Computed values

According to r2SCAN+rVV10, an O atom (in C6H19N3OTa; bonded to H and Ta; accepting 2 H bonds from O, donating an H bond to O) of the adsorbed product of the step O-Ta(NMe2)4* + H2O → O-Ta(NMe2)3(OH)* + HNMe2 (earlier: Ta(NMe2)5 binds at O-H and loses NMe2 as HNMe2) on α-cristobalite SiO2(101) with 4.9 single silanols per nm² (coverage 0.61 per nm²) (remark: the product may have lower forms) has a bond distance R(O–H) of 0.97 angstrom, a bond distance R(O–Ta) of 2.09 angstrom, a shortest H-bond length H···A (accepted from O) of 1.67 angstrom, a donated H-bond length (H···O) of 1.90 angstrom and a z − z(top heavy atom of the adsorbate-free surface) of 0.8 angstrom. According to LAK on r2SCAN geometries, an O atom (bonded to 1 In, 1 Ga and 2 Zn at 1.85 to 2.25 Å) in amorphous InGaZnO₄ (quenched structure 5, no defects) (remark: such values missed their lab check; a learned potential made the glass) has a ¹⁷O quadrupole coupling constant (C_Q) of -2.39 MHz. According to PBE0-D3(BJ), the gas-phase reaction ZnCl(NHEt) → ZnHCl + HN=CHMe (remark: not checked against measurements) has a ΔH‡_298K for a single step of 167.9 kJ/mol and a ΔS^‡ for one step at 298 K, 1 bar of -12 J/(mol K). According to DFT (r2SCAN), Si on La's site in hexagonal La2O3 (space group P-3m1) (in its lowest form at each charge) (remark: not checked against measurements) has a V_rel (q = -1, E_F = VBM) of 3.9 Å^3, an Ω_rel for q = -1 with E_F at the conduction-band minimum of 3.7 Å^3, a slope of defect formation energy vs. (001) biaxial tensile strain, charge state -1, Fermi level at VBM of -47 meV/%, a minimum ∂E_form/∂ε over orientations, uniaxial tension along [100] with lateral relaxation, charge state -1, Fermi level at E_v of -9 meV/% and a maximum strain derivative of the defect formation energy over orientations, uniaxial tension along [100], charge state -1, Fermi level at the VBM of -8 meV/%.